MgGa intermetallic (P4/mmm, No. 123) by DFT-r2SCAN -> formation energy from the elements -0.1 eV/atom; vs experiment: MgGa (I41/a): formation enthalpy -26 kJ/mol, or -0.13474 eV/atom (referred to solid Mg and solid Ga)
palladium hydride (PdH) (R3m, No. 160) by linear response in r2SCAN -> total EPC strength 1.24
MgIn$_{2}$SnP$_{4}$ (magnesium indium tin phosphide) (I$\bar{4}$, No. 82) by r2SCAN+rVV10 with independent particles and r2SCAN+rVV10's gap, at long wavelengths -> Δn(ω→0) in the IPA 0.005, long-wavelength refractive index (IPA) 3.06
sodium triborate (NaB$_{3}$O$_{5}$) (Pnma, No. 62) by r2SCAN+rVV10 -> magnetic moment per atom 0.0 Bohr magnetons per atom